According to r2SCAN+D3(BJ)+SOC, Cs3IrH6 (110) [Fm-3m, no. 225] (9.5 Å thick) has an electron affinity of 1.33 eV.
According to HSE, the (10-10) surface of GaAl2P3 [P31m] (17.3 Å film) has a computed band gap of 2.40 eV.
At the r²SCAN level, a neutral O interstitial in PuO2 [Fm-3m] (24-atom cell) (remark: doubtful) shows a density of states within about 0.4 eV of the Fermi level of 0.570 states/eV per atom and a spin polarisation near the Fermi level of 100 %.
At the r²SCAN level, MgCu6Al [Amm2] shows a density of states within about 0.4 eV of the Fermi level of 0.282 states/eV per atom.
At the HSE level, Ru2CoAl2 [I4/mmm] shows a density of states within about 0.2 eV of the Fermi level of 0.158 states/eV per atom, a spin polarisation near the Fermi level of 63.58 % and a largest spin moment on one atom of 2.466 μB.
At the HSE level, BeLa3CrS7 [P63, no. 173] (remark: not the ground state) shows a computed widest gap near the Fermi level of 2.033 eV, a computed gap between filled and empty levels of 2.033 eV and a largest spin moment on one atom of 2.955 μB.
According to WC, Ga on the Ir site in Mo3Ir [Pm-3n, no. 223] (site fraction 1/8) has a density of states within about 0.4 eV of the Fermi level of 1.003 states/eV per atom.
According to HSE, the (100) surface of Pd8SnAs2 [P-1] (4.5 Å film) has a computed band gap of 0.00 eV.
At the HISS+SOC level, a slab model of the (11-20) surface of MgCN2 (thickness ≈ 8 Å, Cd substituted for the outermost Mg) shows an ionization energy of 5.97 eV.
According to r²SCAN, Ni on the Ru site in Ca2La2Ru [P2/m, no. 10] (site fraction 1/6) (remark: doubtful: the cells may differ in a second way, such as a distortion that only some of them made, so their differences needn't come from the stated change) has a lattice constant a of 5.509 Å, a lattice constant b of 5.442 Å, a mean distance from the doped site to its 6 nearest neighbours of 2.842 Å and a change in volume per atom of 0.445 %.
At the r²SCAN level, CuZnTe2 (11-20) [P3m1, no. 156] (4.1 Å thick) shows a surface energy of 0.34 J/m².
According to r²SCAN, In on the Ca site in a sheet of CaTlBr3 (site fraction 1/6) has an ionization energy of 4.75 eV.
At the HSE12s level, Pb on the Sn site in a sheet of SnPt2Se6 (site fraction 1/4) shows an electron affinity of 4.65 eV.
At the r²SCAN level, Ag3Te (10-10) [P63/mmc, no. 194] (10.7 Å thick) shows an electron affinity of 4.47 eV.
According to GGA-PBEsol, Ca6SeTe5 (010) [C2/m, no. 12] (19.8 Å thick) has a surface energy of 0.66 J/m².
According to HSE, Sr4Au6AlGa [Fmm2, no. 42] has a density of states within about 0.4 eV of the Fermi level of 0.462 states/eV per atom.
According to WC, a neutral Te vacancy in Ti3Te [Pm-3n] (32-atom cell) has a density of states within about 0.4 eV of the Fermi level of 1.448 states/eV per atom.
According to PBEsol+DMFT, Ni4Al (001) [Imma, no. 74] (11.9 Å thick) has a largest lasting moment of a d shell in the paramagnet of 0.369 μB, a largest instantaneous moment of a d shell of 1.013 μB and a mass enhancement of the quasiparticles of 1.978.
According to GGA-PBEsol, Cs4CrSe4 [I-42m, no. 121] has a largest spin moment on one atom of 1.987 μB.
According to HSE, a neutral Ag-on-Ga antisite in BaMg2AgGa [I4mm, no. 107] (25-atom supercell) has a density of states within about 0.4 eV of the Fermi level of 0.550 states/eV per atom.
According to MEAM (force field), CoPt3 (110) [Pmmm, no. 47] (8.8 Å thick) has a surface energy of 1.80 J/m².
According to HISS, a slab model of the (100) surface of Ta4WC5 (~14 Å thick ({211} of the parent cubic lattice)) has a density of states within about 0.2 eV of the Fermi level of 0.342 states/eV per atom.
According to r²SCAN, Al2O3 (010) [C2/c, no. 15] (5.7 Å thick) has a surface energy of 1.80 J/m². As measured, Al2O3 (phase not stated) has a mean surface energy of 0.905 J/m² (face).
At the PET-OMAD-S (machine-learned potential) level, LaIrGe2 [Cmcm, no. 63] (remark: without LO-TO splitting) shows a highest zone-center phonon of 240 cm⁻¹.